First-principles data

When a copper-on-rhodium substitution (CuRh) in MgScRhZn [F-43m] (1/8 substitution) is calculated with r2SCAN+SOC, the density of states within about 0.4 eV of the Fermi level is 0.537 states/eV per atom. When Zr substituting for Nb in NbMo2CrC2 [P3m1] (1 in 4) is calculated with GGA-PBEsol (remark: doubtful: the average over energy may be far from the value at the Fermi level itself, and can even change the other way), the density of states within about 0.4 eV of the Fermi level is 0.582 states/eV per atom. When Pd3C [P6322] is calculated with LDA, the density of states within about 0.4 eV of the Fermi level is 0.443 states/eV per atom. We ran HSE06 on the neutral nitrogen interstitial (N_i) in ScZrP2 [R-3m] (calculated in a cell of 52 atoms) and found that its density of states within about 0.4 eV of the Fermi level is 0.266 states/eV per atom. When a neutral vacant gallium site (VGa) in SrMg2AuGa [I4mm] (calculated in a cell of 25 atoms) is calculated with GGA-PBEsol, the density of states within about 0.4 eV of the Fermi level is 0.542 states/eV per atom. We ran HSE06 on PtNb2S4Se2 [C2/m] and found that its density of states within about 0.4 eV of the Fermi level is 0.114 states/eV per atom. We ran r²SCAN on a calcium-on-magnesium substitution (CaMg) (next to 8 Pt and 4 Zn) in ordered Mg0.75Zn0.25Pt [C2/m] (1/12 substitution) and found that its density of states within about 0.4 eV of the Fermi level is 0.237 states/eV per atom. We ran r2SCAN+SOC on the neutral carbon interstitial (C_i) in YAu8Al4 [C2/m] (calculated in a cell of 26 atoms) and found that its density of states within about 0.4 eV of the Fermi level is 0.294 states/eV per atom. When Nb3WS8 [Cm] is calculated with HSE06, the density of states within about 0.4 eV of the Fermi level is 0.477 states/eV per atom. We ran optB88-vdW on an indium-on-palladium substitution (InPd) (next to 10 Pd and 4 Te) in Pd13Te3 [Fd-3m] (1/26 substitution) and found that its density of states within about 0.4 eV of the Fermi level is 0.627 states/eV per atom. We ran GGA-PBEsol on a neutral vacant cobalt site (VCo) in BaMg2LaCo [P4/mmm] (calculated in a cell of 30 atoms) and found that its density of states within about 0.4 eV of the Fermi level is 0.776 states/eV per atom. We ran r²SCAN on Sr2Zn6Ga3 [P-62m] and found that its density of states within about 0.4 eV of the Fermi level is 0.383 states/eV per atom. We ran GGA-PBEsol on a neutral Nb vacancy in Nb2WMo [P4/mmm] (32-atom cell) and found that its density of states within about 0.4 eV of the Fermi level is 0.751 states/eV per atom. We ran r2SCAN+SOC on BaPt2Sb2 [C2/m] and found that its density of states within about 0.4 eV of the Fermi level is 0.484 states/eV per atom. We ran GGA-PBEsol on a zinc-on-manganese substitution (ZnMn) in MnFe2Si [Fm-3m] (1/8 substitution) and found that its density of states within about 0.4 eV of the Fermi level is 0.743 states/eV per atom, its spin polarisation near the Fermi level is 73.92 %, its net spin moment of the cell is 19 μB and its largest spin moment on one atom is 2.503 μB. When a neutral vacant indium site (VIn) (next to 1 As, 2 In and 3 Sb) in In3AsSb2 [P1] (calculated in a cell of 36 atoms) is calculated with mBEEF, the density of states within about 0.4 eV of the Fermi level is 0.384 states/eV per atom.